Compound, Symmetry, System, Functional, Remark, Top optical phonon [cm⁻¹]
InAsS₃, "C2/m, #12", -, HSE06+D3(BJ), without LO-TO splitting, 369
CoIn₂, "I4/mcm, #140", -, r2SCAN, doubtful; without LO-TO splitting, 237
PF₃, "Ama2, #40", at 2 GPa, rVV10, without LO-TO splitting, 776
Cs₂BaPtO₄, "I4̄m2, #119", -, r2SCAN, without LO-TO splitting, 684
CuAg₂In, "I4/mmm, #139", -, PET-MAD-S 1.6 (machine-learned potential), without LO-TO splitting, 161
CoPt₂NiAl₄, "Cmmm, #65", -, PBEsol, without LO-TO splitting, 388
La2Rh3Ge, R-3m, -, vdW-DF2, without LO-TO splitting, 203
Rb₂KTlBr₄, "P2/m, #10", -, LDA, without LO-TO splitting, 132